DFT results

unsupported 6-cation-layer (110) slab cleaved from ferroelectric o-Hf₀.₅Zr₀.₅O₂ (Pca21), adsorbate-free, polar along c, Hf and Zr ordered in alternate layers; r²SCAN+rVV10 (remark: not checked against measurements); γ_surf (mean of both faces): 1.9 J m⁻²; total energy relative to the bulk m-phase (P21/c): 783.9 meV per cation; total energy of the corresponding bulk phase relative to the bulk m-phase (P21/c): 39.3 meV per cation; vacuum-level difference ΔE_vac between the two sides (absolute value): 0.00 eV
Al₃Sc (#221), (2 1 1) face, outer planes as cut: AlSc/Al2/AlSc/Al2 at depths of 0.0/0.8/1.7/2.5 Å; RPBE//rev-vdW-DF2 (remark: not checked against measurements); γ_surf (at mid-range chemical potentials): 1.3 J m⁻²
T-phase (P42/nmc) HfO₂ (101) film with 3 layers of metal ions and vacuum on both sides, indices in the a, b, c = 3.6, 3.6, 5.2 Å setting, adsorbate-free; HSE06 on r²SCAN+rVV10 geometries (remark: not checked against measurements); γ_surf (mean of both faces): 1.2 J m⁻²; total energy relative to the bulk m-phase (P21/c): 708.2 meV per cation; total energy of the corresponding bulk phase relative to the bulk m-phase (P21/c): 154.7 meV per cation; vacuum-level difference ΔE_vac between the two sides (absolute value): 0.00 eV
T-phase (P42/nmc) ZrO₂ (001) film with 4 layers of metal ions and vacuum on both sides, indices in the a, b, c = 3.6, 3.6, 5.2 Å setting, adsorbate-free; one-shot HSE06 on r²SCAN+rVV10 orbitals and geometries (remark: not checked against measurements); γ_surf (mean of both faces): 1.3 J m⁻²; total energy relative to the bulk m-phase (P21/c): 602.2 meV per cation; total energy of the corresponding bulk phase relative to the bulk m-phase (P21/c): 96.6 meV per cation
unsupported orthorhombic TiO₂(100) film (α-PbO₂ type, Pbcn, 10 cation layers), indices in the a, b, c = 4.5, 5.5, 4.9 Å setting, adsorbate-free; r²SCAN+rVV10 (remark: not checked against measurements); γ_surf (mean of both faces): 1.7 J m⁻²; vacuum-level difference ΔE_vac between the two sides (absolute value): 0.00 eV
TiSi (#62), (1 1 1) face, outer planes as cut: Ti/Si/Ti/Ti at depths of 0.0/0.1/0.4/0.7 Å, axes: 6.5 × 3.6 × 5.0 Å; RPBE//rev-vdW-DF2 (remark: not checked against measurements); γ_surf (at mid-range chemical potentials): 2.0 J m⁻²
Al₃Ti (#139), (2 1 3) face, outer planes as cut: Al/Al/Al/Ti at depths of 0.0/0.4/0.7/1.1 Å, axes: 3.8 × 3.8 × 8.6 Å; r²SCAN+rVV10//rev-vdW-DF2 (remark: not checked against measurements); γ_surf (at mid-range chemical potentials): 1.9 J m⁻²
substrate-free cubic CeO₂ film (Fm-3m fluorite phase, (111) orientation, 5 cation layers), NH₃ coverage of 1 per 51 Å² on each side; LDA on r²SCAN+rVV10 geometries (remark: not checked against measurements); γ_surf (mean of both faces, relative to the crystal and free NH3 at 0 K): 0.8 J m⁻²; energy relative to the bulk cubic (fluorite, Fm-3m) phase and free NH3 at 0 K: 242.7 meV per cation; reaction energy per NH₃ taken up by the bare film (negative if exothermic): -0.818 eV